DFT results

| compound | symmetry | case | theory | off-centre shift of tellurium relative to the lattice site [angstrom] |
|---|---|---|---|---|
| 4H-SiC | P63mc | Te on C's site, 4H polytype, quasi-cubic (k) C site, charge +2 | r²SCAN | 0.10 |